When CdHg2ZnTe4 in I-4 is calculated with DFT-PBEsol, the lattice parameter a is 6.388 Å and the length of lattice vector c is 12.78 Å.